Calculated properties

Task: estimate the rSCAN result for the (11-20) face of NiCo2SiGe in P3m1 (3.8 Å thick film).
Answer: density of electronic states g(E) within roughly 0.2 eV on either side of the Fermi level 0.932 states/eV per atom

Task: estimate the DFT (PBEsol) result for the (100) face of Os4Cd3Si3 in C2/m (21.0 Å thick film).
Answer: density of electronic states g(E) within roughly 0.2 eV on either side of the Fermi level 0.762 states/eV per atom

Task: estimate the DFT (LDA) result for the (010) surface of Ta2NbCN2 in Amm2 (13.8 Å film).
Answer: density of electronic states g(E) within roughly 0.2 eV on either side of the Fermi level 0.410 states/eV per atom

Q: What does DFT (PBEsol) give for SrAlSi in P-6m2?
A: The density of electronic states g(E) within roughly 0.2 eV on either side of the Fermi level is 0.413 states/eV per atom and the average Fermi velocity is 5.805 10⁵ m/s.

Q: What does rev-vdW-DF2 give for a nanosheet of Ta2Te in P4/nmm (1-layer-thick film)?
A: The density of electronic states g(E) within roughly 0.2 eV on either side of the Fermi level is 0.756 states/eV per atom.

Q: What does optB88-vdW give for the (100) face of FeB-type hafnium monosilicide (13.8 Å thick film)?
A: The density of electronic states g(E) within roughly 0.2 eV on either side of the Fermi level is 0.471 states/eV per atom.

Task: estimate the rVV10 result for the (110) surface of Hf2RuNi in Fm-3m (11.4 Å film) (remark: doubtful).
Answer: density of electronic states g(E) within roughly 0.2 eV on either side of the Fermi level 0.747 states/eV per atom

Q: What does DFT (PBEsol) give for ZrWC in P3m1?
A: The density of electronic states g(E) within roughly 0.2 eV on either side of the Fermi level is 0.570 states/eV per atom, the average Fermi velocity is 2.092 10⁵ m/s, the isotropic shear modulus μ (Hill approximation) is 68.45 GPa, the Young's modulus E in the Hill approximation is 186.9 GPa, the elastic modulus C11 is 398.2 GPa and the elastic modulus C12 is 157.3 GPa.

Q: What does DFT (PBEsol) give for the (110) face of VNbO4 in I41md (9.4 Å thick film)?
A: The density of electronic states g(E) within roughly 0.2 eV on either side of the Fermi level is 0.421 states/eV per atom, the spin polarization around the Fermi energy is 89.60 % and the largest local magnetic moment (spin contribution) is 1.386 μ_B.

Task: estimate the RPBE result for a (10-10) surface slab of SnCu (≈11 Å thick, Sn → Ti substitution at the outermost Sn sites) (remark: doubtful).
Answer: density of electronic states g(E) within roughly 0.2 eV on either side of the Fermi level 0.435 states/eV per atom

Task: estimate the DFT (PBE) result for a (001) film of Cu2Sb (about 12 Å thick, with As for the outermost Sb).
Answer: density of electronic states g(E) within roughly 0.2 eV on either side of the Fermi level 0.440 states/eV per atom

Task: estimate the DFT (r2SCAN) result for the (010) face of ZrTiSi2 in Pmn21 (6.8 Å thick film).
Answer: density of electronic states g(E) within roughly 0.2 eV on either side of the Fermi level 0.463 states/eV per atom

Task: estimate the DFT (LDA) result for the (110) face of L10 AuCu (12.3 Å thick film) (remark: doubtful).
Answer: density of electronic states g(E) within roughly 0.2 eV on either side of the Fermi level 0.267 states/eV per atom

Task: estimate the DFT (PBEsol) result for the (100) face of ZrGa2-type TiAl2 (3.9 Å thick film).
Answer: density of electronic states g(E) within roughly 0.2 eV on either side of the Fermi level 0.791 states/eV per atom

Task: estimate the DFT (PBEsol) result for the (100) face of CoFe in Cmmm (8.3 Å thick film).
Answer: density of electronic states g(E) within roughly 0.2 eV on either side of the Fermi level 1.035 states/eV per atom, spin polarization around the Fermi energy -70.39 % and largest local magnetic moment (spin contribution) 2.860 μ_B

Task: estimate the DFT (PBEsol) result for the (110) surface of Co2Ag in I4/mmm (7.5 Å film).
Answer: density of electronic states g(E) within roughly 0.2 eV on either side of the Fermi level 0.804 states/eV per atom, spin polarization around the Fermi energy -65.02 % and largest local magnetic moment (spin contribution) 1.779 μ_B

Task: estimate the DFT (PBEsol) result for the (100) surface of Al3Sn in I4/mmm (10.6 Å film).
Answer: density of electronic states g(E) within roughly 0.2 eV on either side of the Fermi level 0.404 states/eV per atom

Q: What does DFT (PBEsol) give for the (010) face of FeNiB2 in P21/m (9.1 Å thick film) (remark: doubtful)?
A: The density of electronic states g(E) within roughly 0.2 eV on either side of the Fermi level is 0.453 states/eV per atom.

Task: estimate the DFT (PBEsol) result for the (010) surface of PdNiGaAs in Pmn21 (11.3 Å film).
Answer: density of electronic states g(E) within roughly 0.2 eV on either side of the Fermi level 0.471 states/eV per atom

Q: What does LDA (VWN) give for a nanosheet of PdBr2 (palladium(II) bromide) in R-3m (2 layers thick)?
A: The density of electronic states g(E) within roughly 0.2 eV on either side of the Fermi level is 1.792 states/eV per atom.

Task: estimate the PBE+D3(BJ) result for a (100) surface slab of SrSnP (approximately 9 Å thick, indexed in the ordered unit cell, with Sb on the outermost Sn sites).
Answer: density of electronic states g(E) within roughly 0.2 eV on either side of the Fermi level 0.453 states/eV per atom

Task: estimate the DFT (PBEsol) result for a (111) film of Fe3Ge (about 8 Å thick, with Os for the outermost Fe).
Answer: density of electronic states g(E) within roughly 0.2 eV on either side of the Fermi level 1.180 states/eV per atom, spin polarization around the Fermi energy -21.68 % and largest local magnetic moment (spin contribution) 2.082 μ_B

Q: What does RPBE give for the (110) surface of TiNbRu2 in P4/mmm (6.5 Å film)?
A: The density of electronic states g(E) within roughly 0.2 eV on either side of the Fermi level is 0.775 states/eV per atom.

Q: What does rVV10 give for MoReS3Se in Pm?
A: The density of electronic states g(E) within roughly 0.2 eV on either side of the Fermi level is 0.533 states/eV per atom, the isotropic shear modulus μ (Hill approximation) is 28.17 GPa, the Young's modulus E in the Hill approximation is 71.07 GPa and the polycrystalline Poisson's ratio ν (Hill average) is 0.261.